* amorphous InGaZnO4 generated with a cooling rate of 3 K/ps, In atom (bonded to 6 O at 2.13 to 2.22 Å), quenched, defect-free, sample ID 2: r2SCAN with semicore states (remark: such values missed their lab check, which had only other elements; a learned potential made the glass) quadrupole coupling C_Q of ¹¹⁵In -129 MHz